Simulation summary

formula, symmetry, case, lab value, functional, remark, formation energy per atom [eV per atom]
Ag2HgSiSe2Te2, Cm, Cm order with 58% unlike pairs, -, TM, doubtful: it includes the strain energy of another functional's geometry, -0.1
orthorhombic Ag2 Al1 Te4 Zn1, Aem2, -, -, DFT-PBEsol, -, -0.2
HfNbSnS6, P-31c, -, -, HSE06+D3(BJ), doubtful: it includes the strain energy of another functional's geometry, -1.1
cubic Ge1 Ni3, Fm-3m, -, "Ge1 Ni3 (Pm-3m): formation enthalpy = -117 kJ/mol, or -0.303 eV/atom", DFT (LDA), -, -0.3